- bare Rh(111), HfCl4 adsorbed, 0.99 nm² cell: RPBE//r²SCAN+rVV10 (remark: not checked against measurements; its electronic state is in doubt; r2SCAN+rVV10's magnetism here may be an artefact) E_ads of the molecule (negative = bound) -0.30 eV
- H-terminated Si(100)-(2×1) with one H per dimer atom, reaction Si-H* + SiMe3(NC4H8) → Si-SiMe3* + pyrrolidine (ligand exchange on a hydrogen-ended surface), 1.18 nm² cell: r²SCAN+rVV10 change in activation energy on including ZPE, with the adsorbed state as the initial state 0.10 eV, zero-point correction to ETS, with the separated reactants as the zero of energy 0.10 eV, ZPE(adsorbed state before reaction) − ZPE(separated reactants) 0.00 eV, ΔE_ZPE of the overall reaction, from separated reactants to separated products 0.11 eV